orthorhombic Y-Ir-Ni compound Y₂IrNi (space group Amm2); r2SCAN meta-GGA; lattice constant a 4.046 Å; lattice constant b 3.929 Å; lattice constant c 10.49 Å; density 8.540 g/cm³; mean distance to the nearest neighbour 2.721 Å; shortest distance between two atoms 2.525 Å